Calculated properties

With HSE06 on r2SCAN geometries, we obtain for a Ga atom (with a share of the trapped electrons; neighbours O at 1.86, 1.87 and 1.93 Å; nearest metal Ga at 2.39 Å; 2.81 Å from the defect) at interstitial H (charge -1; as a hydroxyl; nearest metals Ga at 2.5 Å, Ga at 2.5 Å, Ga at 2.8 Å, Ga at 3.0 Å and Ga at 3.0 Å) in amorphous Ga2O3 (remark: such values missed their lab check; a learned potential made the glass; metals trap two of the electrons, and in HSE06 such forms are almost never as stable as charge +1; includes a lasting rearrangement of the glass) a ⁷¹Ga quadrupole coupling constant (C_Q) of -29.7 MHz and an EFG tensor asymmetry of 0.66.
Calculations on a Ga atom (bonded to 4 O; 2.62 Å from the defect) at interstitial H (charge -1; as H on metal; nearest metals Ga at 1.7 Å, In at 2.3 Å, Ga at 2.5 Å, Ga at 2.6 Å and Zn at 3.1 Å) in amorphous InGaZnO$_{4}$ generated with a cooling rate of 270 K/ps with r2SCAN (remark: such values missed their lab check; a learned potential made the glass; usually not the lowest form at this charge; the sign means little, as η is near 1) yield a ⁷¹Ga quadrupole coupling constant (C_Q) of -15.0 MHz and an EFG tensor asymmetry of 0.91.